* Ti-Ni compound TiNi7 (P-6m2, no. 187): r²SCAN ΔH_f -0.15 eV per atom
* Ba-Mg-In compound Ba4MgIn3 (P4/mmm, no. 123): r²SCAN mean Ba Bader volume 32.4 Å3, mean Mg Bader volume 39.2 Å3, mean In Bader volume 49.0 Å3
* yttrium ruthenium oxide (Y2RuO6) (P2_1/c, no. 14): r²SCAN zz component of the Y electric-field-gradient tensor in its principal axis system -6.63 ×10²¹ V/m², η_Q(Y) 0.66, zz component of the Ru electric-field-gradient tensor in its principal axis system -7.90 ×10²¹ V/m², η_Q(Ru) 0.67, abs(C_Q) for Ru 87.9 MHz, highest nuclear quadrupole resonance frequency of ruthenium 24.6 MHz
* lithium calcium copper hydride (LiCa2CuH6) (Fm-3m, no. 225): r²SCAN average net Bader charge per Li atom 0.84 e, average net Bader charge per Ca atom 1.45 e, average net Bader charge per Cu atom 0.28 e, average net Bader charge per H atom -0.67 e